When CsV2O5 [P21/m, No. 11] is calculated with r2SCAN meta-GGA, the energy of formation is -2.58 eV per atom.
We ran r2SCAN+U on V2SiO4 [Fd-3m, No. 227] and found that its density is 4.61 g/cm³ and its energy above competing phases is -43 meV/atom.
We ran r2SCAN+rVV10 on FeSc2CrN4 [C2, No. 5] and found that its largest altermagnetic splitting is 0.55 eV, its mean altermagnetic splitting is 0.093 eV and its lead of the best altermagnetic order over the best other is 25.6 meV per magnetic atom.
We ran DFT (PBE) on ZrSnS4 [P2/m, No. 10] and found that its density is 3.42 g/cm³ and its cohesive energy is 4.51 eV/atom.